Calculated properties

[DFT-r2SCAN] monoclinic HfO2 [P21/c], interstitial Mo, net spin 1 μB at charge +3 and 2 μB at charge +2, in a metastable form at charge +2 (remark: a lower electronic state was found; such values missed their lab check): structural relaxation energy of the q = +3 state from the atomic positions of the q = +2 state = 1.40 eV, Huang–Rhys factor in charge state +3, starting from the geometry of charge state +2 = 43, effective mode energy in charge state +3, one-dimensional +3/+2 configuration coordinate = 28 meV, structural relaxation energy of the q = +2 state from the atomic positions of the q = +3 state = 1.23 eV, Huang–Rhys factor in charge state +2, starting from the geometry of charge state +3 = 52, effective mode energy in charge state +2, one-dimensional +3/+2 configuration coordinate = 20 meV
[DFT-r2SCAN] β-Si3N4, Ir-for-Si substitution, spin-polarized, total moment 1 μB at charge state -2 and 0 μB at charge state -3, not the lowest-energy structure but a metastable one at charge state -2 (remark: the spin is unsure; such values missed their lab check): structural relaxation energy of the q = -2 state from the atomic positions of the q = -3 state = 1.43 eV, structural relaxation energy of the q = -3 state from the atomic positions of the q = -2 state = 1.02 eV
[DD-r2SCAN] 4H-SiC [P63mc], interstitial Ag, net spin 0 μB at charge +1 and 1 μB at charge 0 (remark: one charge is never the lowest (negative U); from an extrapolated curve; such values missed their lab check): structural relaxation energy of the q = 0 state from the atomic positions of the q = +1 state = 1.54 eV
[DFT-r2SCAN] diamond cubic Si, Tc interstitial, net magnetization 0 μB (q = +1), 1 μB (q = 0) (remark: such values missed their lab check): structural relaxation energy of the q = +1 state from the atomic positions of the q = 0 state = 0.02 eV, Huang–Rhys factor in charge state +1, starting from the geometry of charge state 0 = 0.52, effective mode energy in charge state +1, one-dimensional +1/0 configuration coordinate = 29 meV, structural relaxation energy of the q = 0 state from the atomic positions of the q = +1 state = 0.02 eV, Huang–Rhys factor in charge state 0, starting from the geometry of charge state +1 = 0.52, effective mode energy in charge state 0, one-dimensional +1/0 configuration coordinate = 29 meV
[DFT-r2SCAN] quartz (SiO2) [P3221], Fe-for-Si substitution, net magnetization 3 μB (q = +1), 4 μB (q = 0) (remark: from an extrapolated curve; such values missed their lab check): structural relaxation energy of the q = +1 state from the atomic positions of the q = 0 state = 0.91 eV, Huang–Rhys factor in charge state +1, starting from the geometry of charge state 0 = 20
[DFT-r2SCAN] wurtzite GaN [P63mc], Si-for-N substitution, spin-polarized, total moment 1 μB at charge state +2 and 2 μB at charge state +1, not the lowest-energy structure but a metastable one at charge state +1 (remark: it has rearranged away from the named sites; one charge is never the lowest (negative U); the same atoms are lower as another defect; a lower electronic state was found; such values missed their lab check): structural relaxation energy of the q = +2 state from the atomic positions of the q = +1 state = 0.60 eV, Huang–Rhys factor in charge state +2, starting from the geometry of charge state +1 = 22, effective mode energy in charge state +2, one-dimensional +2/+1 configuration coordinate = 23 meV, structural relaxation energy of the q = +1 state from the atomic positions of the q = +2 state = 0.68 eV, Huang–Rhys factor in charge state +1, starting from the geometry of charge state +2 = 23, effective mode energy in charge state +1, one-dimensional +2/+1 configuration coordinate = 25 meV